According to LDA (VWN), Zr3In3Al2 (space group P-62m, hexagonal) (fixed Ti3In3Al2 cell) has an average DOS within approximately ±0.2 eV of the Fermi level of 0.612 states/eV per atom.

At the PBEsol level, TiCoNiZn (space group F222, orthorhombic) (remark: doubtful: the average over energy may be far from the value at the Fermi level itself, and can even change the other way) shows an average DOS within approximately ±0.4 eV of the Fermi level of 0.549 states/eV per atom.

At the MACE-MPA-0 (machine-learned potential) level, ordered Zn0.8Hg0.2O (space group I4/m, tetragonal) (remark: without LO-TO splitting) shows an ω_max(Γ) of 492 cm^-1.

At the optB88-vdW level, BaSrSc2Te6 (space group Cm) (remark: doubtful) shows a conduction-band effective mass of 0.84 m_e.

At the PET-OMat-S (machine-learned potential) level, Ta4Cr3 (space group P6/mmm, hexagonal) (+3.6% [0001] uniaxial strain) (remark: without LO-TO splitting) shows an ω_max(Γ) of 319 cm^-1.

According to PBEsol+DMFT, Y3PdAg2 (space group P4/mmm) (at 1.5 GPa) has a theoretical bandgap of 0.00 eV.

According to PET-OMat-S (machine-learned potential), α-CuInSe2 (under biaxial strain of +1.6% in the (110) plane) has a softest optical mode frequency at q = 0 (negative if unstable) of 55.46 cm^-1.

At the r²SCAN level, Sn3GeTe4 (space group P3m1) (remark: doubtful: it includes the strain energy of another functional's geometry) shows a ΔE_mix vs. P3m1 GeTe and P3m1 SnTe of 5.529 meV/atom.